Simulation summary

r2SCAN meta-GGA predicts that Ga3AlSb3N (space group Pmm2, No. 25) has a density of states within about 0.2 eV of the Fermi level of 0.085 states/eV per atom.

GAM predicts that CsNbF3 (space group Pm-3m, No. 221) has a volume of 17.9 Å³ per atom.

RPA@r2SCAN gives Hf2BC (space group Amm2) an energy of formation of -0.48 eV per atom.

r2SCAN+D3(BJ) gives Ta3RuCd2 (space group P4/mmm, No. 123) a density of states within about 0.2 eV of the Fermi level of 0.787 states/eV per atom.